Q: What does rev-vdW-DF2 give for orthorhombic TaNbP2 (Pmm2) (+1.8% shear strain between [001] and [010])?
A: The near-Fermi-level density of states (DOS, window half-width ≈ 0.2 eV) is 0.198 states/eV per atom, the strain energy is 3.144 meV atom⁻¹ and the shearing stress (τ) is 3.497 GPa.

Q: What does GGA-PBE give for monoclinic Pd2Ni2SiGe3 (Pm) (+3% biaxial strain in the (001) plane)?
A: The near-Fermi-level density of states (DOS, window half-width ≈ 0.2 eV) is 0.298 states/eV per atom.

Q: What does r²SCAN give for cubic Pd2AuHg (Fm-3m)?
A: The near-Fermi-level density of states (DOS, window half-width ≈ 0.2 eV) is 0.279 states/eV per atom and the average Fermi velocity is 8.028 10⁵ m/s.

Q: What does GGA-PBEsol give for tetragonal Ti2TaNbRu4 (P4/mmm) (remark: doubtful)?
A: The near-Fermi-level density of states (DOS, window half-width ≈ 0.2 eV) is 0.822 states/eV per atom.

Q: What does revPBE+SOC give for ZrTiPb2 (Pmma) (+3% uniaxial strain along [100])?
A: The near-Fermi-level density of states (DOS, window half-width ≈ 0.2 eV) is 0.534 states/eV per atom.

Task: estimate the r²SCAN result for Ni2PI (Cm) (+3.6% biaxial strain in the (001) plane).
Answer: near-Fermi-level density of states (DOS, window half-width ≈ 0.2 eV) 0.632 states/eV per atom

Q: What does PW91 give for Zr2V2WRe (C2/m) (+3% shear strain between [010] and [100])?
A: The near-Fermi-level density of states (DOS, window half-width ≈ 0.2 eV) is 0.803 states/eV per atom.

Task: estimate the r²SCAN result for cubic TaSi2 (tantalum disilicide) (Fm-3m) (remark: doubtful).
Answer: near-Fermi-level density of states (DOS, window half-width ≈ 0.2 eV) 0.684 states/eV per atom and average Fermi velocity 6.200 10⁵ m/s

Task: estimate the WC result for tetragonal BaPbO2S (P4/mmm) (remark: doubtful).
Answer: near-Fermi-level density of states (DOS, window half-width ≈ 0.2 eV) 0.290 states/eV per atom

Task: estimate the GGA-PBEsol result for a two-dimensional crystal of TiCl3 (titanium trichloride).
Answer: near-Fermi-level density of states (DOS, window half-width ≈ 0.2 eV) 0.766 states/eV per atom, spin polarisation near the Fermi level 99.99 % and maximum local spin moment 0.827 μ_B

Task: estimate the GGA-PBE result for trigonal Hf2MoCN2 (P3m1) (-1.5% biaxial strain in the (0001) plane, other dimensions held).
Answer: near-Fermi-level density of states (DOS, window half-width ≈ 0.2 eV) 0.327 states/eV per atom, strain energy 9.424 meV atom⁻¹ and mean in-plane stress σ_∥ (positive = tensile) -9.107 GPa

Task: estimate the GGA-PBE result for tetragonal TaNb2Ru3 (P4/mmm) (-3.6% biaxial strain in the (100) plane).
Answer: near-Fermi-level density of states (DOS, window half-width ≈ 0.2 eV) 1.175 states/eV per atom, strain energy 36.41 meV atom⁻¹ and mean in-plane stress σ_∥ (positive = tensile) -7.130 GPa